Calculated properties

According to the study of doping limits (r2SCAN, against HSE06's band edges), CuGa2O6P (space group C2/m, monoclinic) has an E_pin(p-type) − E_VBM of -0.99 eV. At the the study of doping limits (r2SCAN+rVV10, against HSE06's band edges) level, Si9Sn (space group I-4, tetragonal) shows an E_pin(p-type) − E_VBM of -1.28 eV and an n-type doping limit below the conduction band minimum of -1.12 eV.